* bare Ru(0001) slab, reaction [C2H5S]* + Ru(tmm)(CO)3 → [C2H5S]Ru(tmm)(CO)2* + CO (Ru(tmm)(CO)3 = tricarbonyl(trimethylenemethane)ruthenium) at a full inhibitor layer of diethyl disulfide (bound by Et2S2 → 2 C2H5S*; 2.5 per nm²), 1.57 nm² supercell, gas pressure 10 Pa: transition-state theory on r2SCAN+rVV10 (remark: not checked against measurements; from a constrained structure, not a true saddle; the final products' energy is unknown; with estimated vibrations) log10(net TOF / s⁻¹) at 150 °C, without competing reactions -34.7, log10(net TOF / s⁻¹) at 250 °C, without competing reactions -28.3, log10(net TOF / s⁻¹) at 350 °C, without competing reactions -24.0
* amorphous HfO2 with 6.7 OH per nm², reaction O-H* + GaCl3 → O-GaCl2* + HCl at a full inhibitor layer of (dimethylamino)trimethylsilane (bound by SiMe3(NMe2) + H* → SiC3H9* + C2H7N; 2.5 per nm²), 1.19 nm² cell, gas at 10 Pa: transition-state theory on optB88-vdW//r2SCAN+rVV10 (remark: not checked against measurements; from a constrained structure, not a true saddle; one patch of a glass that a learned potential made; the top may be a constrained point on the way into the layer; with estimated vibrations) log10(net TOF / s⁻¹) at 150 °C, without competing reactions -3.6, log10(net TOF / s⁻¹) at 250 °C, without competing reactions -0.4, log10(net TOF / s⁻¹) at 350 °C, without competing reactions 1.6
* amorphous Al₂O₃ with 7.2×10¹⁴ OH/cm², reaction O-[C10H23Si]* + MoO2Cl2 → O-MoOCl2(O[C10H23Si])* at a full inhibitor layer of (dimethylamino)dimethyl(octyl)silane (bound by SiMe2(nOct)(NMe2) + H* → SiC10H23* + C2H7N; 2.7 per nm²), less one molecule per cell,, 1.11 nm² supercell, gas pressure 10 Pa: transition-state theory on rev-vdW-DF2//r2SCAN+rVV10 (remark: not checked against measurements; one patch of a glass that a learned potential made; the product can fall back, so it assumes a further step that takes 1 s; the slab has a lower form; with estimated vibrations) log10(net TOF / s⁻¹) at 250 °C, without competing reactions -8.8, log10(net TOF / s⁻¹) at 400 °C, without competing reactions -10.2, log10(net TOF / s⁻¹) at 550 °C, without competing reactions -11.1
* Si(100)(2×1) saturated with one NH₂/H pair per dimer (all NH₂ on one side of the row), reaction [C4H9S]* + Ru(EtCp)2 → EtCp* + [C4H9S]Ru(EtCp) (Ru(EtCp)2 = bis(ethylcyclopentadienyl)ruthenium) at a full inhibitor layer of butanethiol (bound by BuSH + NH2* → C4H9S* + NH3; 3.4 per nm²), 1.18 nm² supercell, gas pressure 10 Pa: transition-state theory on r2SCAN+rVV10 (remark: not checked against measurements; from a constrained structure, not a true saddle; the final products' energy is unknown; with estimated vibrations) log10(net TOF / s⁻¹) at 150 °C, without competing reactions -57.4, log10(net TOF / s⁻¹) at 250 °C, without competing reactions -47.1, log10(net TOF / s⁻¹) at 350 °C, without competing reactions -40.1
* bare W(110), reaction HfCp(NMe2)3 → C11H22HfN3* + H* (by C-H scission; HfCp(NMe2)3 = (cyclopentadienyl)tris(dimethylamido)hafnium) at a full inhibitor layer of (dimethylamino)dimethyl(octyl)silane (bound by SiMe2(nOct)(NMe2) → SiC11H26N* + CH3*; 1.3 per nm²), 1.48 nm² cell, gas at 10 Pa: transition-state theory on r2SCAN+rVV10 (remark: not checked against measurements; an unconfirmed saddle; assumes that the H is carried off; with estimated vibrations) log10(net TOF / s⁻¹) at 150 °C, without competing reactions -9.8, log10(net TOF / s⁻¹) at 250 °C, without competing reactions -9.3, log10(net TOF / s⁻¹) at 350 °C, without competing reactions -8.9
* amorphous SiO2 with 4.1 OH per nm², reaction O-H* + Ru(EtCp)(dmpd) → O-Ru(EtCp)* + Hdmpd (Ru(EtCp)(dmpd) = (2,4-dimethylpentadienyl)(ethylcyclopentadienyl)ruthenium) at a full inhibitor layer of (dimethylamino)trimethylsilane (bound by SiMe3(NMe2) + H* → SiC3H9* + C2H7N; 2.8 per nm²), less one molecule per cell,, 1.45 nm² cell, gas at 10 Pa: transition-state theory on rev-vdW-DF2//r2SCAN+rVV10 (remark: not checked against measurements; from a constrained structure, not a true saddle; one patch of a glass that a learned potential made; the slab has a lower form; the top may be a constrained point on the way into the layer; with estimated vibrations) log10(net TOF / s⁻¹) at 150 °C, without competing reactions -17.0, log10(net TOF / s⁻¹) at 250 °C, without competing reactions -14.1, log10(net TOF / s⁻¹) at 350 °C, without competing reactions -12.2
* bare Cu(111) slab, reaction [C2H3O2]* + HfCp2Me2 → Me* + [C2H3O2]Hf(C5H5)2Me* (HfCp2Me2 = bis(cyclopentadienyl)dimethylhafnium) at a full inhibitor layer of acetic acid (bound by AcOH → C2H3O2* + ½ H2; 6.7 per nm²), 1.48 nm² supercell, gas pressure 10 Pa: transition-state theory on optB88-vdW//r2SCAN+rVV10 (remark: not checked against measurements; a product has no bond to the surface, and might desorb; with estimated vibrations) log10(net TOF / s⁻¹) at 150 °C, without competing reactions -17.9, log10(net TOF / s⁻¹) at 250 °C, without competing reactions -14.8, log10(net TOF / s⁻¹) at 350 °C, without competing reactions -12.8
* hydrogen-passivated Si₀.₅Ge₀.₅(100)-(2×1) surface with a single H on every dimer atom, reaction MoF6 → MoF5* + F* (opening one of the surface's Si-Ge bonds), 1.22 nm² supercell, gas pressure 10 Pa: transition-state theory on r2SCAN+rVV10 (remark: this method missed its lab check on sticking probabilities; a spin crossing wasn't calculated; an electron probably moves on adsorption; from a constrained structure, not a true saddle; its electronic state is in doubt; one random arrangement of the alloy; the path was followed in a higher electronic state; the product can fall back, so it assumes a further step that takes 1 s; with estimated vibrations) log10(net TOF / s⁻¹) at 150 °C, without competing reactions -6.9, log10(net TOF / s⁻¹) at 250 °C, without competing reactions -8.1, log10(net TOF / s⁻¹) at 350 °C, without competing reactions -8.8, log10(net TOF / s⁻¹) at 450 °C, without competing reactions -9.4
* clean TiN (100) facet, reaction [C3H7O]* + MoCl5 → Cl* + [C3H7O]MoCl4 at a full inhibitor layer of isopropanol (bound by iPrOH → C3H7O* + ½ H2; 5.0 per nm²), 1.78 nm² supercell, gas pressure 10 Pa: transition-state theory on r2SCAN+rVV10 (remark: not checked against measurements; each molecule is taken to wait as the bound ion; from a constrained structure, not a true saddle; the adsorbed precursor is ionized, so this holds only at about one per cell; the final products' energy is unknown; with estimated vibrations) log10(net TOF / s⁻¹) at 250 °C, without competing reactions -14.4, log10(net TOF / s⁻¹) at 400 °C, without competing reactions -8.8, log10(net TOF / s⁻¹) at 550 °C, without competing reactions -5.9
* NH₂/NH-terminated amorphous Si₃N₄ (4.3 NH₂/nm², 4.3 NH/nm²), reaction N-H* + Ni(dmap)2 → N-Ni(dmap)* + Hdmap (Ni(dmap)2 = bis(1-dimethylamino-2-propoxo)nickel), 2.33 nm² supercell, gas pressure 10 Pa: transition-state theory on HSE06-D3(BJ)//r2SCAN+rVV10 (remark: r2SCAN+rVV10 missed its lab check on sticking probabilities; a lower, reacted state exists; a structure isn't fully relaxed; an upper limit; its edge-sharing tetrahedra may be unusually reactive; its electronic state is in doubt; one patch of a glass that a learned potential made; the slab has a lower form) log10(net TOF / s⁻¹) at 150 °C, without competing reactions 0.2, log10(net TOF / s⁻¹) at 250 °C, without competing reactions 0.4, log10(net TOF / s⁻¹) at 350 °C, without competing reactions 0.2, log10(net TOF / s⁻¹) at 450 °C, without competing reactions 0.1
* non-crystalline RuO₂ skin on Ru(0001) carrying 3.8 OH groups per nm² (native oxide of ruthenium, modelled), reaction MoCl5 → MoCl4* + Cl* at a full inhibitor layer of aniline (bound by aniline + OH* → C6H6N* + H2O; 3.8 per nm²), 1.57 nm² supercell, gas pressure 10 Pa: transition-state theory on r2SCAN+rVV10 (remark: not checked against measurements; from a constrained structure, not a true saddle; its electronic state is in doubt; one patch of a glass that a learned potential made; the adsorbed precursor is ionized, so this holds only at about one per cell; the product can fall back, so it assumes a further step that takes 1 s; the top may be a constrained point on the way into the layer; with estimated vibrations) log10(net TOF / s⁻¹) at 250 °C, without competing reactions -4.8, log10(net TOF / s⁻¹) at 400 °C, without competing reactions -7.0, log10(net TOF / s⁻¹) at 550 °C, without competing reactions -8.4
* hydroxylated m-ZrO₂(1̄11) with 4.5 nm⁻² bridging OH, after O-H* + MoOF₄ → O-MoOF₃* + HF, reaction MoOF3* + H2 → MoHF3(OH)*, 1.33 nm² supercell, gas pressure 10 Pa: transition-state theory on r2SCAN+rVV10 (remark: not checked against measurements; includes a rearrangement of the surface; the product can fall back, so it assumes a further step that takes 1 s; with estimated vibrations) log10(net TOF / s⁻¹) at 150 °C, without competing reactions -14.1, log10(net TOF / s⁻¹) at 250 °C, without competing reactions -13.6, log10(net TOF / s⁻¹) at 350 °C, without competing reactions -13.3, log10(net TOF / s⁻¹) at 450 °C, without competing reactions -13.0